Simulation summary

Compound & Space group & Method & Remark & Formation energy [eV per atom] \\
\hline
C5 Ta4 Zr1 & C2/m & r2SCAN & doubtful: it includes the strain energy of another functional's geometry & -0.8 \\